Calculations on the reaction O-H* + MoO2Cl2 → O-MoOCl2(OH)* on Si0.5Ge0.5(100) with Si–Ge dimers each carrying OH on the Si and H on the Ge, the OH alternating sides along the row (A = 1.22 nm² per cell) with r2SCAN+rVV10 (remark: this method missed its lab check on barriers; a lower, reacted state exists; one random arrangement of the alloy) yield an activation barrier (from the adsorbed state) of 0.97 eV.
Calculations on the reaction MoCl5 → MoCl4* + Cl* at a full inhibitor layer of benzoic acid (bound by PhCOOH → C7H5O2* + ½ H2; 2.0 per nm²) on bare W(110) (1.48 nm² cell) with r2SCAN+rVV10 (remark: not checked against measurements; the inhibitors move aside, over an unknown barrier) yield a reaction energy (from the separated reactants to the adsorbed products) of -1.63 eV.
With transition-state theory on rev-vdW-DF2//r2SCAN+rVV10, we obtain for tris(tert-butoxy)(hydroxy)silane adsorbed on a full inhibitor layer of aniline (bound by aniline → C6H6N* + ½ H2; 1.9 per nm²) on clean ruthenium (0001) surface (A = 1.57 nm² per cell) (remark: not checked against measurements; with estimated vibrations) a Arrhenius activation energy of molecular desorption (250 °C) of 1.25 eV, a log10 of the rate constant of molecular desorption in s⁻¹ (150 °C) of 4.7, a log10 of the rate constant of molecular desorption in s⁻¹ (250 °C) of 7.6 and a log10 of the rate constant of molecular desorption in s⁻¹ (350 °C) of 9.5.
With ωB97M-V//r2SCAN+rVV10, we obtain for the reaction [C3H7O]* + Hf(NMe2)4 → NMe2* + [C3H7O]Hf(NMe2)3 (Hf(NMe2)4 = tetrakis(dimethylamido)hafnium) at a full inhibitor layer of isopropanol (bound by iPrOH + OH* → C3H7O* + H2O; 5.0 per nm²) on amorphous HfO2 with 6.7 OH per 100 Å² of surface (A = 1.19 nm² per cell) (remark: not checked against measurements; from a constrained structure, not a true saddle; one patch of a glass that a learned potential made; the top may be a constrained point on the way into the layer) a transition-state energy (relative to the separated reactants) of 1.54 eV.
With transition-state theory on rev-vdW-DF2//r2SCAN+rVV10, we obtain for (cyclopentadienyl)tris(dimethylamido)hafnium adsorbed on a full inhibitor layer of butanoic acid (bound by nPrCOOH → C4H7O2* + ½ H2; 6.1 per nm²), less one molecule per cell, on bare Cu(111) (1.48 nm² cell, gas at 10 Pa) (remark: not checked against measurements; with estimated vibrations) a log10 of the equilibrium fractional coverage by the intact molecule, ignoring reactions (250 °C) of -11.1.
Calculations on the reaction Ru(PhEt)(Et-chd) → Ru(PhEt)* + Et-chd (Ru(PhEt)(Et-chd) = (1-ethyl-1,4-cyclohexadiene)(ethylbenzene)ruthenium) at a full inhibitor layer of (dimethylamino)trimethylsilane (bound by SiMe3(NMe2) + H* → SiC3H9* + C2H7N; 2.8 per nm²) on amorphous SiO2 with 4.1 OH per nm² (1.45 nm² cell, gas at 10 Pa) with transition-state theory on HSE06-D3(BJ)//r2SCAN+rVV10 (remark: not checked against measurements; a higher saddle may lie on the way; crowded by its periodic images; from a constrained structure, not a true saddle; one patch of a glass that a learned potential made; other bonds change too; the constraint may raise the top; the slab has a lower form; the true top may be higher; with estimated vibrations) yield a log10 of the net rate per site in s⁻¹, ignoring competing reactions (150 °C) of -40.7, a log10 of the net rate per site in s⁻¹, ignoring competing reactions (250 °C) of -33.4 and a log10 of the net rate per site in s⁻¹, ignoring competing reactions (350 °C) of -28.3.
With transition-state theory on r2SCAN+rVV10, we obtain for MoCl5 adsorbed on a full inhibitor layer of 1,3-diisopropylimidazol-2-ylidene (bound by IiPr → C9H15N2* + ½ H2; 2.0 per nm²) on clean molybdenum (110) surface (A = 1.54 nm² per cell) (remark: not checked against measurements; each molecule is taken to wait as the bound ion; the adsorbed precursor is ionized, so this holds only at about one per cell; the reference layer relaxed to a lower form; with estimated vibrations) a Arrhenius activation energy of molecular desorption (400 °C) of 2.51 eV, a log10 of the prefactor of molecular desorption in s⁻¹ (400 °C) of 16.8, a log10 of the rate constant of molecular desorption in s⁻¹ (250 °C) of -7.4, a log10 of the rate constant of molecular desorption in s⁻¹ (400 °C) of -2.0 and a log10 of the rate constant of molecular desorption in s⁻¹ (550 °C) of 1.5.
Calculations on Mo(CO)6 adsorbed on a full inhibitor layer of isopropanol (bound by iPrOH → C3H7O* + ½ H2; 5.0 per nm²), less one molecule per cell, on clean TiN (100) facet (A = 1.78 nm² per cell) with rev-vdW-DF2//r2SCAN+rVV10 (remark: not checked against measurements) yield a molecular adsorption energy (negative if bound) of -0.04 eV.
With ωB97M-V//r2SCAN+rVV10, we obtain for the reaction O-H* + MoO2Cl2 → O-MoO2Cl* + HCl on hydroxylated rutile-type SnO2(110) with 4.7 μ1-OH and 4.7 μ2-OH per nm² (A = 1.29 nm² per cell) (remark: not checked against measurements; sensitive to the slab's thickness) a reaction energy (from the separated reactants to the adsorbed products) of -0.64 eV, a reaction energy (from the separated reactants to the separated products) of -0.42 eV and a desorption energy of the gaseous product of 0.22 eV.
With optB88-vdW//r2SCAN+rVV10, we obtain for the reaction [C2H3O2]* + Ru(tmm)(CO)3 → [C2H3O2]Ru(tmm)(CO)2* + CO (Ru(tmm)(CO)3 = tricarbonyl(trimethylenemethane)ruthenium) at a full inhibitor layer of acetic acid (bound by AcOH → C2H3O2* + ½ H2; 7.2 per nm²) on bare Pt(111) (1.67 nm² cell) (remark: not checked against measurements; an unconfirmed saddle) a transition-state energy (relative to the separated reactants) of 1.47 eV and an activation barrier (from the adsorbed state) of 1.91 eV.
Calculations on bis(ethylcyclopentadienyl)ruthenium adsorbed on a full inhibitor layer of octylphosphonic acid (bound by OctPO3H2 + NH2* → PC8H18O3* + NH3; 4.3 per nm²), less one molecule per cell, on amorphous Si3N4 with 4.3 NH2 and 4.3 NH per nm² (1.16 nm² cell, gas at 10 Pa) with transition-state theory on ωB97M-V//r2SCAN+rVV10 (remark: not checked against measurements; one patch of a glass that a learned potential made; the reference layer relaxed to a lower form; the slab has a lower form; with estimated vibrations) yield a log10 of the equilibrium fractional coverage by the intact molecule, ignoring reactions (250 °C) of -8.1.
Calculations on tetrakis(dimethylamido)hafnium adsorbed on a full inhibitor layer of butanethiol (bound by BuSH → C4H9S* + H*; 2.5 per nm²), less one molecule per cell, on clean TiC (100) facet (A = 1.21 nm² per cell) with r2SCAN+rVV10 (remark: crowded by its periodic images) yield a shortest distance from the molecule's N to the surface's Ti of 2.36 Å, a shortest distance from the molecule's Hf to the surface's C of 2.37 Å, a height of the precursor's Hf above the undisturbed layer's top heavy atom of -1.7 Å and a net Bader charge of the adsorbed molecule of -0.20 e.
With transition-state theory on HSE06-D3(BJ)//r2SCAN+rVV10, we obtain for the reaction Mo(CO)2(NO)* + H2 → Mo(CO)(NO)(H2)* + CO on amorphous WO3 with 4.1 OH per nm² (a model of tungsten's native oxide), carrying the product of O-H* + Mo(MeCp)(CO)2(NO) → O-Mo(CO)2(NO)* + MeCpH (1.46 nm² periodic slab, gas held at 10 Pa) (remark: not checked against measurements; one patch of a glass that a learned potential made; the precursor's own reaction is doubtful) a Arrhenius activation energy of desorption of the gaseous product (250 °C) of 0.12 eV and a log10 of the rate constant of desorption of the gaseous product in s⁻¹ (250 °C) of 12.7.